Computed values

formula	symmetry	case	functional	remark	specific surface energy [J/m^2]
La6AgGa	I4/mmm	(100) surface, 10.6 Å film	PET-OMat-S (machine-learned potential)	-	0.57
tetragonal Mg2Cd3S5 (magnesium cadmium sulfide)	No. 119	(100) surface, 4.1 Å thick film	DFT (r2SCAN)	-	0.47
monoclinic intermetallic CoPd2 (100)	No. 12	19.4 Å thick film	DFT-PBEsol	-	2.10
monoclinic Bi4SeTe5 (010)	No. 12	4.3 Å thick film	DFT-PBEsol	-	0.28
orthorhombic Hg2SeTe (110)	No. 31	4.0 Å thick film	optB88-vdW	doubtful: it includes the strain energy of another functional's geometry	0.47
MoGeSi	P4/nmm	(100) surface, 8.5 Å film	DFT (LDA)	doubtful: it includes the strain energy of another functional's geometry	2.35
rhombohedral intermetallic TiPt2Al4 (0001)	No. 166	13.8 Å thick film	DFT-PBEsol	-	1.70
rhombohedral intermetallic Co2NiAl4 (11-20)	No. 160	6.8 Å thick film	hybrid DFT (HSE06)	doubtful: it includes the strain energy of another functional's geometry	1.55
MoPAs	Cmc21	(010) surface, 22.9 Å film	MACE-MPA-0 (machine-learned potential)	-	0.79
monoclinic intermetallic IrNi5 (110)	No. 12	12.8 Å thick film	hybrid DFT (HSE06)	doubtful: it includes the strain energy of another functional's geometry	1.64
WCr	P4/nmm	(001) surface, 12.0 Å film	hybrid DFT (HSE06)	doubtful: it includes the strain energy of another functional's geometry	4.35
GdPdSb	P63mc	(10-10) surface, 11.8 Å film	DFT-PBEsol	-	1.36